Computed values

amorphous phase of Ru72Ta18C10, melt-quenched, frozen ions by r2SCAN + Kubo-Greenwood on PBEsol geometries (remark: this method missed its lab check on glasses; a learned potential made the glass) => resistivity at 0 K 130 uOhm cm
nickel monosilicide in Pnma, randomly distributed Sn_Si substitutional defects, 24% of Si sites, equivalent to 12.0 per 100 total lattice sites, no thermal vibrations, isotropic average by PBEsol + Kubo-Greenwood => electrical resistivity in the T → 0 limit 28.4 uOhm cm, ratio of residual resistivity ρ0 to defect content 2.4 μΩ cm per % of sites